When the Mg-Pt-Al compound MgPt2Al (space group I4/mmm, no. 139) is calculated with PBEsol (remark: without LO-TO splitting), the highest phonon wavenumber at q = 0 (without LO–TO splitting) is 351 cm^-1.